crystal, space group, system, theory, remark, result
a-SiO2 (4.1 OH/nm²), -, "tricarbonyl(trimethylenemethane)ruthenium adsorbed on a full inhibitor layer of benzotriazole (bound by benzotriazole + OH* → C6H4N3* + H2O; 2.1 per nm²), less one molecule per cell,, simulation cell cross-section 1.45 nm²", r2SCAN+rVV10, one patch of a glass that a learned potential made; the reference layer relaxed to a lower form; the slab has a lower form, "d_min(H_molecule–Si_surface) 2.93 Å; z(Ru, precursor) − z(top heavy atom, undisturbed layer) 0.3 Å; total Bader charge of the adsorbed molecule 0.00 e"
antipolar orthorhombic (Pbca) ZrO2 with Nd on 18.8% of the cation sites and compensating vacancies on 4.69% of the O sites, -, "stress-free, one quasi-random Zr26Nd6O61 cell", GGA-PBEsol, not checked against measurements, smallest pseudocubic lattice constant 5.149 Å; median of the three pseudocubic lattice parameters 5.169 Å; long-axis lattice parameter of the pseudocubic cell 5.259 Å
gaseous MoO2EtCl, -, name: chloro(ethyl)dioxomolybdenum, ωB97X-D3(BJ), -, min ∠Cl-Mo-O 113 degrees; largest Cl–Mo–O bond angle 114 degrees; θ_O-Mo-O 109 degrees
"aqueous conversion of [Ga(H2PO4)(OH)(H2O)4]⁺ (octahedral, singlet, ligand bound by 1 phosphoryl O, protonated at phosphoryl O ×2) to [Ga(HPO4)(H2O)4]⁺ (octahedral, singlet, ligand bound by 2 phosphoryl O, protonated at phosphoryl O)", -, "balanced by liquid water; ligand, in any protonation state: phosphate", ωB97M-V/SMD//B3LYP-D4 with no outer waters, not checked against measurements, ΔG°(25 °C) 19.3 kJ mol⁻¹
Rh(acac)3 adsorbed on Si-precovered Rh(111) (15.9 Si/nm²), -, "1.57 nm² cell, acac: acetylacetonate", rev-vdW-DF2, this method missed its lab check on clean surfaces; it binds differently on the clean surface, coverage-induced change in adsorption energy from the clean surface (positive if weaker) 1.79 eV
bixbyite In2O3, Ia-3, "N on O's site, charge +3, 2 unpaired electrons, N relaxed off the site, no free-carrier scattering, 1e20 defects/cm³", PBEsol (partly with r2SCAN force constants) + T-matrix and Boltzmann transport, "the same calculation in r2SCAN missed its lab check on dopants that give free carriers; the defect's scattering is probably a little low; leaves out scattering by the defect's spin or reorientation; rough, as an atom is too loosely held to be harmonic", mean inverse phonon lifetime at 0.5 THz from defect-induced force-constant changes alone 1.4 ns⁻¹; mean inverse phonon lifetime at 1 THz from defect-induced force-constant changes alone 69 ns⁻¹; mean inverse phonon lifetime at 1.5 THz from defect-induced force-constant changes alone 130 ns⁻¹; mean inverse phonon lifetime at 2 THz from defect-induced force-constant changes alone 54 ns⁻¹; mean inverse phonon lifetime at 3 THz from defect-induced force-constant changes alone 110 ns⁻¹; mean inverse phonon lifetime at 4 THz from defect-induced force-constant changes alone 100 ns⁻¹
"La–Ge co-doped polar o-phase ZrO2 (Pca2_1) with La on 12.5% and Ge on 6.25% of cation sites, compensated by vacancies on 3.12% of O sites", -, "fully relaxed, one Zr26La4Ge2O62 SQS, uniform shift-across (SA) switching path through Pbcm, O passing through the cation planes", r2SCAN+rVV10, the polar phase is strongly distorted; a more distorted form of the stress-free polar phase is lower; includes an atom's hop to another site, cell volume per cation at the saddle point 34.61 Å³; calculated bandgap (at the transition state) 3.65 eV
reaction Ta(SiH3)Cl4(g) + e⁻ → Ta(SiH3)Cl3(g) + Cl⁻(g), -, -, r2SCAN-D4//ωB97X-D3(BJ), not checked against measurements, thermochemical threshold at 0 K 0.41 eV